DFT results

We ran r²SCAN on tetragonal CuIn6La [P4/mmm] and found that its ΔHf is -0.27 eV atom⁻¹.
We ran r²SCAN on monoclinic CPSe2Y4 [P2/m] and found that its abs. cross section per particle volume (small sphere in water, 400–700 nm) is 11 μm²/μm³ and its abs. cross section per particle volume (small sphere in water, 700–1350 nm) is 12 μm²/μm³.
We ran r²SCAN on hexagonal IrSiZn2 [P63/mmc] and found that its ⟨q_Bader⟩(Ir) is -2.23 e, its ⟨q_Bader⟩(Zn) is 0.47 e and its ⟨q_Bader⟩(Si) is 1.28 e.
We ran r²SCAN+rVV10 on C24H34N2O2Si2 [P-1] and found that its conduction-band effective mass is 4.60 m_e.
We ran HSE on CsYCu2Sb2 [P-3m1] and found that its calculated Eg (with SOC) is 0.00 eV.
When triclinic I10OsTb6 [P-1] is calculated with r²SCAN+rVV10, the opposite-spin valence band edge below the VBM is 0.18 eV and the E_CBM(opposite spin) − E_CBM is 0.72 eV.
When tetragonal Ag3GaLa4 [P4/mmm] is calculated with r²SCAN (remark: metallic, and in good metals electrons carry most of the heat), the K/μ is 2.88, the vl is 3.34 km/s, the speed of sound (transverse waves) is 1.63 km/s, the mean sound velocity vm is 1.83 km/s, the Debye temperature is 180 K and the κ_min is 0.40 W/(m K).
We ran r²SCAN+U+rVV10 on RbMnBrCl2 [R-3m] and found that its atomic volume is 28.1 Å^3/atom.